compound; symmetry; theory; n(0); high-frequency dielectric constant ε∞; 589 nm refractive index; Δn (long-wavelength limit); optical anisotropy Δn (589 nm); Abbe's number
C12H18Co3N4O18; P-1; r2SCAN+U+rVV10 shifted to the HSE06 gap; 1.76; 3.10; 1.82; 0.354; 0.401; 14
Na4AlSbO6; C2; r2SCAN shifted to the HSE06 gap; 1.71; 2.93; 1.73; 0.042; 0.045; 45
Cs4Ga2Se5; P-1; r2SCAN+rVV10 shifted to the HSE06 gap; 2.09; 4.35; 2.18; 0.107; 0.124; 15
NaBiCl4; C2/c; r2SCAN+rVV10 shifted to the HSE06 gap; 1.88; 3.53; 1.94; 0.029; 0.032; 21